Simulation summary

Formula; Space group; System; Functional; Remark; Result
tetragonal Al2Ru; I4/mmm, #139; sodium at the ruthenium position, site fraction 1/9; PBEsol; -; substitution energy E_sub 4.14 eV
orthorhombic Mo2WTa; Imm2, #44; neutral nitrogen interstitial, supercell size: 36 atoms; r2SCAN; -; maximum change in position of a host atom 0.316 Å
Mn2Co2SiGe; P-6m2; (11-20) surface, 4.0 Å film; PBEsol+DMFT; -; "largest screened d-shell local moment in the paramagnetic phase 2.911 Bohr magnetons; max. d-shell μ_inst 3.228 Bohr magnetons"
tetragonal Al5Pd4Co; P4/mmm, #123; (101) slab, 5.8 Å thick; HSE12s; -; calculated electronic band gap 0.00 eV
HfSSe; C2/m; sheet, 1 layer; vdW-DF-cx; -; valence band maximum below the vacuum level 5.89 eV
CdZn2S3; P31m; (10-10) surface, 11.7 Å film; PET-OMAD-S (machine-learned potential); -; surface energy γ 0.40 J m⁻²
orthorhombic GaZnIr2; Cmmm, #65; -; SevenNet-0 (machine-learned potential); -; atomic volume 14.2 Å^3/atom
cubic ZnIr2Hf; Fm-3m, #225; aluminum at the zinc position, site fraction 1/8; r²SCAN+SOC; doubtful; substitution energy E_sub -0.98 eV
tetragonal ordered In0.5Ga0.5S; I4/mcm, #140; silicon at the gallium position, site fraction 1/8; r²SCAN+D4; -; substitution energy E_sub 0.68 eV
tetragonal AlCuAg2Se4; I-4, #82; -; SOGGA; -; near-Fermi-level density of states (DOS, window half-width ≈ 0.4 eV) 0.616 states/eV per atom
tetragonal ordered Cs1.5K0.5S; P-4m2, #115; -; HISS; -; "calculated largest eigenvalue gap in the neighborhood of the Fermi level 3.144 eV; calculated highest occupied to lowest unoccupied eigenvalue gap 3.144 eV"
monoclinic Ga9Ag2Mg3; C2/m, #12; indium at the silver position, site fraction 1/4; r²SCAN+SOC; doubtful: it includes the strain energy of another functional's geometry; substitution energy E_sub 0.80 eV
TiMn2Sb; Fm-3m; -; r2SCAN; doubtful; "near-Fermi-level density of states (DOS, window half-width ≈ 0.2 eV) 0.298 states/eV per atom; Fermi velocity averaged over the Fermi surface 3.702 10⁵ m/s; spin polarisation near the Fermi level -18.32 %; VRH shear modulus G 31.33 GPa; VRH-averaged elastic modulus E 85.10 GPa; elastic modulus C11 108.5 GPa"
rhombohedral Ga8NAs7; R3, #146; -; r2SCAN; -; heat of formation -0.23 eV/atom
tetragonal Al4ScY3; P4/mmm, #123; (110) slab, 12.4 Å thick; PBEsol; -; near-Fermi-level density of states (DOS, window half-width ≈ 0.2 eV) 0.555 states/eV per atom
Al2MgO4 spinel; Fd-3m, #227; mercury at the aluminum position, site fraction 1/16; LC-ωPBE; -; "total magnetic moment per cell 1 Bohr magnetons; maximum local spin moment 0.259 Bohr magnetons"
tetragonal AgMg2Ca3; P4/mmm, #123; (110) slab, 5.2 Å thick; MGGAC; -; near-Fermi-level density of states (DOS, window half-width ≈ 0.2 eV) 0.647 states/eV per atom
hexagonal Sn2Al3RhY3; P-62m, #189; -; vdW-DF3-opt2; -; near-Fermi-level density of states (DOS, window half-width ≈ 0.2 eV) 0.284 states/eV per atom
Nb4Mo3Rh; Pmmm; Sc substituting for Nb (next to 4 Mo and 4 Rh), 1 in 16; rev-vdW-DF2; doubtful: it includes the strain energy of another functional's geometry; substitution energy E_sub -0.51 eV
Mg2ZnN2; I4/mmm; (110) surface, 13.3 Å film; r2SCAN; -; surface energy γ 0.72 J m⁻²
B19 RhMo; Pmma, #51; (001) slab, 9.6 Å thick; HSE06; -; vacuum work function 4.81 eV
cubic PtFeSc2; Fm-3m, #225; nickel at the iron position, site fraction 1/8; HSE06; doubtful: it includes the strain energy of another functional's geometry; substitution energy E_sub -3.32 eV
orthorhombic InAgSe2; -; (010) slab, 17.1 Å thick; PBEsol; -; CBM depth below vacuum 4.84 eV
orthorhombic PdTl2ClBr3; Amm2, #38; -; PBEsol; -; bulk modulus B0 16 GPa